DFT results

With LAK, we obtain for CuNi (#166) (lattice fixed to that of PtCu) a density of states within about 0.2 eV of the Fermi energy of 0.415 states/eV per atom, an average Fermi velocity of 5.135 10⁵ m/s, a spin polarisation in the vicinity of the Fermi level of -28.68 % and a largest local spin magnetic moment μ<sub>spin</sub> of 1.139 Bohr magnetons.
With RPBE, we obtain for HfNiAl2 (I4/mmm) (at 4.5 GPa) a density of states within about 0.2 eV of the Fermi energy of 0.653 states/eV per atom.
Calculations on In<sub>2</sub>MnO<sub>6</sub>Ti (#187) with revPBE (remark: doubtful: the average over energy may be far from the value at the Fermi level itself, and can even change the other way) yield a density of states within about 0.2 eV of the Fermi energy of 0.349 states/eV per atom and a spin polarisation in the vicinity of the Fermi level of 31.06 %.
Calculations on AsIn<sub>5</sub>Sb<sub>4</sub> (#160) (-3% axial strain in the [0001] direction) with PBEsol yield a density of states within about 0.2 eV of the Fermi energy of 0.040 states/eV per atom, an energy relative to the unstrained structure of 6.561 meV per atom and a uniaxial stress (tension positive) of -2.061 GPa.